First-principles data

HgCd5Se3Te3 in Pm was studied in HSE06, where its formation energy equals -0.58 eV per atom.

Within HSE06, intermetallic Ni2Fe2Co2Pd in Cm (R3m order with 25% unlike pairs) (remark: doubtful: the cells may be in different spin or electronic states, so their differences needn't come from the stated change) is found to have a density of states within about 0.4 eV of the Fermi level of 0.382 states/eV per atom, a spin polarisation near the Fermi level of -43.27 % and a largest spin moment on one atom of 3.227 μB.

Within PBEsol+SOC, VSb3Te8 in R-3m is found to have a net magnetic moment of 0.11 μB per atom.

intermetallic CrRh5 in P4/mmm (+1.2% uniaxial strain along [100]) was studied in r²SCAN+rVV10, where its density of states within about 0.2 eV of the Fermi level equals 1.099 states/eV per atom.

Within B3LYP, tin tetrafluoride in C2/c is found to have a calculated smallest direct gap of 5.066 eV.

the magnesium cadmium mercury sulfide Mg4CdHgS6 in P1 (on the lattice of Mg4CdHgSe6) was studied in GLLB-SC, where its calculated smallest direct gap equals 3.365 eV.

Pb5Ge6C in Pm was studied in r²SCAN, where its mean distance from the Pb site to its first shell of neighbours equals 3.080 Å.

Within LDA, vanadium aluminum carbide MAX phase in P6_3/mmc (-0.8% biaxial strain in the (11-20) plane) is found to have a density of states within about 0.2 eV of the Fermi level of 0.552 states/eV per atom.